Computed values

[r²SCAN] Ga2AuCu [Imm2, #44]: R at λ = 450 nm = 70 %, R at λ = 550 nm = 67 %, R at λ = 633 nm = 65 %, R at λ = 650 nm = 65 %
[r²SCAN] Sn2In3PtBa3 [P-62m, #189]: number of electrons in occupied 5p states per Ba atom = 6.0, barycentre of the filled part of the Ba 5p band referenced to the Fermi energy = -13.50 eV, number of electrons in occupied 5d states per Pt atom = 9.2, barycentre of the filled part of the Pt 5d band referenced to the Fermi energy = -2.68 eV, number of electrons in occupied 5s states per In atom = 1.3, barycentre of the filled part of the In 5s band referenced to the Fermi energy = -5.24 eV